Na2Sr3CeO6 (space group C2/m)
functional: DFT-r2SCAN
energy above hull (E_hull): 24 meV/atom
E_coh: 5.18 eV per atom
crystallographic density D_x: 4.82 g/cm³

Sr2Au7Ga12 (space group P-3)
functional: DFT-r2SCAN
average Bader volume of Sr: 18.8 Å3
average Bader volume of Au: 25.4 Å3
average Bader volume of Ga: 16.2 Å3

K3AgNp2S6 (space group C2/m)
functional: DFT-HSE06
calculated electronic band gap: 2.14 eV

MgCrSi2O6 (space group C2/c)
functional: r2SCAN+U
antiferromagnetic ordering temperature: 4.8 K
mean-field ordering temperature: 7.7 K
Weiss temperature: -8.4 K
spin-wave bandwidth: 1.2 meV
maximum spin wave speed c_max: 0.53 km s⁻¹
smallest spin wave velocity: 0.25 km s⁻¹